We ran r²SCAN on AgLaYZn(110) (space group F-43m) (10.3 Å thick) and found that its average nearest-neighbor distance is 3.032 Å, its z_max − z_min of the slab's atomic positions is 8.102 Å and its separation of the closest pair of atoms is 2.987 Å.
When a neutral Rh-on-Si antisite in ScRh2Si (space group I4/mmm) (32-atom cell) is calculated with r²SCAN, the N(E) within ~0.4 eV of EF is 0.304 states/eV per atom.